Computed values

An O atom (bonded to 2 In and 2 Ga at 1.99 to 2.38 Å) in In-Ga-Zn oxide (amorphous, 3:1:1 metal atomic ratio) (defect-free, quenched sample 2) was studied in r²SCAN with semicore states (remark: such values missed their lab check; a learned potential made the glass), where its ¹⁷O QCC (C_Q) equals 2.92 MHz.
Within r²SCAN on r²SCAN+rVV10 geometries, one NH3 molecule in standard-density a-SiO2 network prepared by the bond-switch technique (at one cell's bottleneck, in a ring of 9 Si and 9 O atoms, centred 2.46 Å from the nearest atom of the undisturbed glass, closest contact H to O 2.33 Å) (remark: not checked against measurements; the glass is a bond-switching model) is found to have an overall permeation barrier along the optimal minimum-energy path (MEP) through the glass, referenced to the isolated gas species of 0.28 eV and a diffusion barrier (highest point on the lowest-barrier path through the glass, relative to the lowest-energy site) of 0.72 eV.
the gas-phase reaction RuCpEt(CO)2 + H2O → RuEt(OH)(CO)2 + CpH was studied in ωB97M(2)//PBE0-D3(BJ) (remark: not checked against measurements; the saddle lies below the separated products; the barrier from the reactants' complex may be much higher), where its ΔH^‡ at 298 K for one step, referenced to isolated reactants equals 152.6 kJ/mol.
Within PBE0-D3(BJ)//ωB97X-D3(BJ), the gas-phase dissociation Ga(EtCp)Me2 → Ga(EtCp)Me + CH3 (remark: not checked against measurements) is found to have a BDE at 0 K of 3.06 eV.
A substitutional C atom paired with the Cr interstitial in silicon (charge 0, spin 2, about Cs symmetry, nucleus: Cr with 1 C at 2.08 Å and 8 Si at 2.39 to 2.95 Å, part of the defect and with the most spin) was studied in HSE06, where its spin density integrated over the atom's Voronoi cell equals 3.698 electrons, its PAW-sphere s spin population of the atom equals 0.041 electrons, its p contribution to the site's PAW-sphere spin magnetisation equals 0.032 electrons and its atomic d spin population ρd (PAW sphere) equals 3.446 electrons.
The reaction Al-N + HCl → Al-Cl + H-N of one molecule with one Al-N bond in AlN with an amorphous structure (at one 1.92 Å bond picked as typical, with the attacked Al bonded to 4 N, and the leaving N to 4 Al at angles of 102°, 106° and 124° to the bond) was studied in r²SCAN+rVV10 (remark: this method missed its lab check on reaction energies; a learned potential made the glass; other bonds change too; the search is unsure in glasses with a metal; the molecule falls apart with no barrier), where its reaction energy ΔE referenced to the isolated molecule and the bare glass, negative if favorable equals 2.29 eV.
Within PBEsol (partly with r²SCAN force constants) + T-matrix and Boltzmann transport, substitutional Ge on the As site in indium arsenide (charge -1, no free-carrier scattering, 1e20 defects/cm³) (remark: the same calculation in r2SCAN missed its lab check on dopants that give free carriers; the defect's scattering is probably a little low; the change in the bonds probably reaches beyond the atoms calculated; the host's gap nearly or wholly closes in this functional) is found to have a kL (T = 200 K) of 29.1 W/(m K), a kL (T = 400 K) of 12.9 W/(m K) and a kL (T = 600 K) of 7.82 W/(m K).
the gas-phase reaction SiI2 → SiI + I was studied in ωB97M(2)//PBE0-D3(BJ), where its ΔH_diss(298 K) of the bond equals 273.3 kJ/mol.
Within r²SCAN with half a core hole, an O atom (neighbours Ga at 1.87 Å (which has 4 O), Ga at 2.04 Å (5 O), Zn at 2.24 Å (5 O), In at 2.25 Å (6 O), Zn at 2.48 Å (3 O); 3.72 Å from the defect) at an O vacancy (charge 0; the missing O was bonded to 1 In and 2 Zn; nearest metals Zn at 1.4 Å, In at 1.7 Å, Zn at 1.8 Å, In at 3.2 Å and Zn at 3.5 Å) in amorphous InGaZnO4 (cooled at 270 K/ps) (1 eV broadening, energy scale calibrated to ZnO's measured peak) (remark: not checked against measurements; a learned potential made the glass; the structure isn't a minimum in HSE06) is found to have an oxygen K-edge photoabsorption cross section at peak 1 of 2 of 1.23 Mb and a σ_abs at O K-edge peak 2 of 2 of 1.04 Mb.
Within r²SCAN+rVV10//rev-vdW-DF2, CH3Br adsorbed on the Mo(111) surface (remark: the same calculation in rev-vdW-DF2 missed its lab check) is found to have a chemisorption or physisorption energy (negative if bound) of -0.88 eV and a formation energy E_f with respect to gaseous CH4, HBr and H2 of -0.03 eV.
The reaction H(g) + H* → H2(g) (abstraction by a radical) at a surface In atom on H-covered (0001) surface of InN (H on three top atoms in four, 1.30 nm² cell) was studied in r²SCAN+rVV10, where its ZPE correction to the reaction energy, separated reactants → separated products equals 0.11 eV.
Within ωB97X-D3(BJ), gaseous Sn(OEt)⁻ (triplet, anion of: ethoxotin) is found to have a tin–oxygen distance of 2.083 Å.
Within r²SCAN-D4//ωB97X-D3(BJ), the gas-phase ion-pair formation e⁻ + AlMe3(CO) → AlMe3⁻ + CO⁺ + e⁻ (remark: not checked against measurements) is found to have a 0 K thermochemical threshold energy of 14.15 eV.
Within r²SCAN, substitutional Zn on the La site in hexagonal lanthanum oxide (net spin 1 μB at charge 0 and 0 μB at charge -1) (remark: the same atoms are lower as another defect; such values missed their lab check) is found to have an effective vibrational quantum ħΩ at charge 0 along the generalized coordinate Q between charge states 0 and -1 of 15 meV, a Franck–Condon relaxation energy in charge state -1 after a vertical transition from charge state 0 of 0.79 eV, a Huang–Rhys factor in charge state -1, starting from the geometry of charge state 0 of 26, an effective vibrational quantum ħΩ at charge -1 along the generalized coordinate Q between charge states 0 and -1 of 23 meV and a FWHM at 0 K of the luminescence from electron capture by a centre of charge 0 of 0.45 eV.
heavily Ge-doped GaN (P6₃mc) at a doping level of 6.1×10²⁰ cm⁻³ (1.39% of N replaced) (periodic array of neutral dopants, at the undoped r2SCAN lattice, no spin-orbit coupling) was studied in TASK on r²SCAN geometries (remark: not checked against measurements), where its calculated mean energy of the lowest minority-spin impurity band in the gap (above the valence band edge) equals 0.93 eV, its calculated bottom of the lowest minority-spin impurity band in the gap (above the valence band edge) equals 0.89 eV, its calculated top of the lowest minority-spin impurity band in the gap (above the valence band edge) equals 0.95 eV, its occupied fraction of the lowest minority-spin defect band inside the band gap equals 100 %, its share on Ge of the lowest minority-spin impurity band in the gap equals 30 % and its fraction of the lowest minority-spin in-gap impurity band localized on the neighbors of Ge equals 24 %.
Within r²SCAN, O vacancy in the vicinity of the a-InGaZnO4/a-SiO2 interface (model no. 2) (3.0 Å into the amorphous SiO2 from interface 2, at a site bonded to 2 Si, Fermi level at the VBM of amorphous InGaZnO4, against O2 molecules) (remark: one site in one model; a nearby site is lower; a lower state of another sort isn't counted; not checked against measurements) is found to have an E_form(q = 0) of 5.39 eV.